Calculated properties

BaHfN2 [P4/nmm]; G₀W₀@r2SCAN (with r2SCAN's spin-orbit coupling added); smallest direct bandgap in single-shot GW (G₀W₀) with spin–orbit effects 2.42 eV; calculated energy difference between the lowest direct and fundamental quasiparticle gaps (G₀W₀ including spin–orbit coupling) 0.00 eV
K₂AgRhCl₆ [P3̄m1]; r2SCAN+rVV10; volume 26.2 Å3/atom
SiS [Pnma]; r2SCAN+D4; area-normalized exfoliation energy 31.8 meV Å⁻²
Zr6Ru7Al16 [Fm-3m], (210) surface; r2SCAN meta-GGA; surface energy per unit area 2.08 J/m2
CuGa₂AsTe₂ [I4̄m2]; HSE06 hybrid DFT; HSE06 lattice thermal conductivity in the a direction at 300 K from the phonon BTE 13.84 W/(m·K); κ_L along b at 300 K (BTE, HSE06) 13.84 W/(m·K); c-axis lattice thermal conductivity at 300 K from the Boltzmann transport equation with HSE06 7.62 W/(m·K); cutoff MFP giving half of the total lattice thermal conductivity at 300 K by the BTE with the HSE06 hybrid functional 107.8 nm; directionally averaged lattice thermal conductivity κ_L of the isotopically pure crystal at 300 K from the HSE06 phonon BTE 12.09 W/(m·K); four-phonon scattering fraction for heat-carrying phonons at 300 K (BTE, HSE06) 14.3 %
Heusler Cu2ZrAl [Fm-3m]; DFT (PBEsol); shear elastic modulus 54 GPa; Young's modulus 144 GPa
Mg(OH)F [Pnma]; DD-r2SCANH; calculated E_gap 9.99 eV
Sc3Ni3Zn [Cmcm], (001) surface, no spin; r2SCAN meta-GGA; work function 3.99 eV
CaCuIn₅ [P4/mmm]; r2SCAN meta-GGA; formation energy -0.26 eV per atom
AlVO₃ [R3̄]; r2SCAN+U; frequency of the lowest-lying optical mode 245 cm⁻¹
MgHgSe₂ [Pmn2₁]; G₀W₀@r2SCAN (with r2SCAN's spin-orbit coupling added); calculated energy difference between the lowest direct and fundamental quasiparticle gaps (G₀W₀ including spin–orbit coupling) 0.00 eV
Sr₂YIrO₆ [P2₁/c], (111̄)-oriented surface; r2SCAN meta-GGA (remark: perhaps lowered by a distortion); surface energy per unit area 1.32 J/m2
Sr₅Mn₅O₁₃ [P4/m]; r2SCAN+U; largest site-resolved magnetic moment 3.20 μ_B; magnetization 0.00 T; energetic preference for ferromagnetism over the lowest-lying alternative ordering -24 meV per magnetic atom
Ta₂S₃ [P2₁/m]; r2SCAN+rVV10; shear elastic modulus 56 GPa; Young's modulus 144 GPa
Y2NiP2 [P63/mmc]; r2SCAN meta-GGA; volume 19.1 Å3/atom
C15b NdMgNi₄; r2SCAN meta-GGA; photon-energy span of the hyperbolic band 0.00 eV; CIE 1976 a,b chroma 9; L* 80; a* (redness/greenness) 3; CIE b* 9; smallest principal plasma frequency ħω_p 3.34 eV
CuCl2 [P-1]; HSE06 hybrid DFT; calculated minimum direct band gap 2.48 eV
C54 TiSi₂ [Fddd], (131)-oriented surface; r2SCAN meta-GGA; work function 4.14 eV [lab value: TiSi2 (Fddd): work function 3.95 eV]
Zn₅Te₄S [I4̄]; HSE06 hybrid DFT; calculated minimum direct band gap 2.31 eV
CsNb4O6 [P4/mmm]; r2SCAN meta-GGA; shear elastic modulus 115 GPa; Young's modulus 288 GPa
TaMn₂Pd₉ [P4/mmm]; Meep, on r2SCAN; wire-grid polarizer extinction ratio at 365 nm 33.1 dB; wire-grid transmission for the passed polarisation at 365 nm 68 %
Ba₄Nb₃O₁₀ [I4/mmm]; r2SCAN meta-GGA; current spin polarization P (majority minus minority) 0.00 %; ħω_p (minimum over directions) 1.50 eV; maximum plasma frequency over all directions 4.05 eV; electron mean free path–resistivity product λρ_0 22.6 10⁻¹⁶ Ω m²; best-axis ρλ product 17.1 10⁻¹⁶ Ω m²; ρλ along the worst axis 63.3 10⁻¹⁶ Ω m²
HoBiS₃ [Pnma], temperature: 300; HSE06 hybrid DFT; phonon thermal conductivity in the direction of highest conductivity at 300 K from HSE06 Boltzmann transport calculations 2.71 W/(m·K); directionally averaged lattice thermal conductivity κ_L of the isotopically pure crystal at 300 K from the HSE06 phonon BTE 1.66 W/(m·K); four-phonon scattering fraction for heat-carrying phonons at 300 K (BTE, HSE06) 8.2 %; cutoff MFP giving half of the total lattice thermal conductivity at 300 K by the BTE with the HSE06 hybrid functional 11.3 nm; HSE06 lattice thermal conductivity in the a direction at 300 K from the phonon BTE 0.92 W/(m·K); κ_L along b at 300 K (BTE, HSE06) 2.71 W/(m·K)
TiSi2-type TiGe₂; r2SCAN meta-GGA; phonon-limited resistivity along the most conductive direction at 300 K 13.12 μΩ cm